1. CuNiFeKrS4 (space group P-1): r2SCAN+rVV10 volume per atom 20 Å³ per atom
2. rhenium palladium phosphide RePdP<sub>2</sub> (space group P-3m1): r2SCAN+rVV10 volume per atom 14 Å³ per atom
3. tungsten rhenium nitride WRe<sub>3</sub>N (space group P6<sub>3</sub>mc): r²SCAN incompressibility 393 GPa
4. lithium beryllium oxide Li<sub>2</sub>BeO<sub>2</sub> (space group Ibam): r²SCAN incompressibility 113 GPa
5. MgTi3O4N2 (space group P1): r²SCAN shear modulus μ 96 GPa, elastic modulus (E) 248 GPa
6. TiFe3As4 (space group Pm): r²SCAN highest magnetic moment on any atom 2.79 μB, saturation magnetic polarisation J<sub>s</sub> 0.00 T, abs(P(E<sub>F</sub>)) 0.00 %, energy change from FM to the most stable non-FM ordering -47 meV per magnetic atom
7. ThMn<sub>4</sub>Al<sub>8</sub> intermetallic (space group I4/mmm): r2SCAN with spin-orbit coupling, self-consistent K (self-consistent r2SCAN+SOC) -2.83 MJ/m³, self-consistent r2SCAN magnetic anisotropy energy per magnetic atom -0.919 meV
8. S3 Sb1 Sc1 (space group R-3): r2SCAN+rVV10 calculated E<sub>g</sub> 0.9 eV